Simulation summary

formula; case; theory; remark; defect level above the Si0.75Ge0.25 VBM for a change of charge from 0 to -1 with atoms frozen in the initial-state geometry [eV]; reorganization energy in the final charge state, q = 0 → -1 [eV]; defect level above the Si0.75Ge0.25 VBM for a change of charge from -1 to 0 with atoms frozen in the initial-state geometry [eV]; reorganization energy in the final charge state, q = -1 → 0 [eV]; mass-weighted structural difference between the equilibrium geometries in charge states 0 and -1 [amu^½ Å]
V_Si defect in the near-interface region of SiO2-on-Si0.75Ge0.25(110) with Si0.75Ge0.25 pseudomorphically strained to Si; 8.7 Å into Si0.75Ge0.25 from interface no. 1, site having 3 Ge and 1 Si atoms as bonding partners; HSE; "one site in one model; this method missed its lab check"; 0.73; 0.13; 0.39; 0.20; 3.7